First-principles data

| crystal | space group | theory | result |
|---|---|---|---|
| tetragonal CsMnP | P4/nmm, tetragonal | HSE06 | calculated least direct gap 1.55 eV |
| monoclinic Na2NiCoF6 | P2_1/c, monoclinic | HSE06 | calculated least direct gap 5.15 eV |
| monoclinic C9H4Cl6O4 | P2_1, monoclinic | HSE06 | calculated least direct gap 4.95 eV; calculated band gap with spin-orbit coupling 4.94 eV |
| rhombohedral LiYSc4S8 | R3m, rhombohedral | HSE06 | calculated least direct gap 2.81 eV; calculated band gap with spin-orbit coupling 2.78 eV |